DFT results

monoclinic LuO₁₆ScTa₄Y₂ (C2, #5) by PBE => m_h* (harmonic average over directions) 2.025 m_0
ordered MoSe₀.₂₅S₀.₇₅Te, 2D sheet by PET-MAD-S 1.6 (machine-learned potential) (remark: doubtful: the cell and its end members may not have kept one structure) => ΔE_mix vs. isostructural 2D MoSTe and 2D MoSeTe -3.363 meV/atom
PtNiGe2 (P21/c), (010) surface, 14.8 Å film by PET-OMat-S (machine-learned potential) => surface energy γ 0.97 J/m2
GePtS₂Se₂, I substitutional on Se (I_Se) in a sheet, on 1 of 12 sublattice sites by PBEsol => calculated largest energy gap near the Fermi level 0.947 eV, calculated electronic gap between occupied and empty levels 0.000 eV
NaAlGe (P4/nmm) by r2SCAN (remark: doubtful: it includes the strain energy of another functional's geometry) => E_f -0.25 eV/atom
tetragonal tungsten trisulfide (WS₃) (P4/ncc, #130), 2D sheet, 2L by PBE+rVV10L => electron affinity 4.76 eV
Y3Si2F (P-4m2), neutral Y vacancy (16-fold site), 24-atom cell by PBEsol => density of states N(E) averaged over approximately E_F ± 0.4 eV 0.559 states/eV per atom
monoclinic HfSe₄Te₂TiZr (Cm, #8) by PET-OMat-S (machine-learned potential) (remark: doubtful: it includes the strain energy of another functional's geometry) => energy of mixing ΔE_mix (reference states: Hf₂ZrSe₄Te₂ and Ti₂ZrSe₄Te₂, both in space group C2/m) 4.692 meV/atom